Computed values

[r2SCAN+rVV10] substrate-free HfO2 film 6 cation layers thick, cut parallel to the (100) plane of the antipolar Pbca crystal, indexed on a 10.0 × 5.2 × 5.0 Å cell, with 4 H2O taken up on each face per 26 Å² cell (remark: not checked against measurements): surface stress along the 5.04 Å cell edge (tensile positive) = -2.96 N/m, surface stress σs perpendicular to the 5.04 Å cell vector (negative if compressive) = -2.30 N/m, absolute shear surface stress along the 5.04 Å lattice vector = 0.00 N/m